Calculated properties

DFT-PBEsol run on perovskite CaTiO3 with 1 K for Ca and 1 Nb for Ti in 8 formula units, one quasi-random cell, stress-free, space group P1, pseudocubic axes a ≤ b ≤ c (remark: not checked against measurements; the perovskite cell's tilts and polarity may come from its cation order) finished: average bond angle at the anions bridging octahedra = 155.7 °, largest absolute difference between a cell angle and 90° = 0.9 °
DFT (LDA) run on perovskite CaTiO3 with 1 Ca replaced by Zn in a supercell of 8 formula units, stress-relaxed, space-group Pm, pseudocubic cell edges a ≤ b ≤ c (remark: not checked against measurements; the perovskite cell's tilts and polarity may come from its cation order) finished: average bond angle at the anions bridging octahedra = 151.2 °, largest absolute difference between a cell angle and 90° = 1.4 °